r2SCAN+rVV10 predicts that K3GaF6 (Fm-3m) has a calculated band gap E_g of 6.97 eV.
HSEsol gives orthorhombic BiSbTe (#62) a calculated band gap E_g of 0.00 eV.